compound, symmetry, case, method, remark, "transverse orbital magnetoresistance Δρ/ρ (averaged over three axes, with field times mean free path at 100 T nm) [%]", "transverse orbital magnetoresistance Δρ/ρ (averaged over three axes, with field times mean free path at 1000 T nm) [%]", "longitudinal orbital magnetoresistance Δρ/ρ (averaged over three axes, with field times mean free path at 100 T nm) [%]", "longitudinal orbital magnetoresistance Δρ/ρ (averaged over three axes, with field times mean free path at 1000 T nm) [%]"
Bi3Sr, #221, after r2SCAN structural relaxation, r²SCAN+SOC + Boltzmann transport with a constant mean free path, "not checked against measurements; without dispersion, so weakly bound layers or chains may lie too far apart", 1.6, 33, 0.71, 12